Crystal  Symmetry  System  Method  Result
BiNa₂Cs(101̄1)  P3̄m1  8.9 Å slab  r²SCAN  ionization energy 2.69 eV
CdMgS₂  Pmc2₁  -  HISS  calculated E_gap 3.75 eV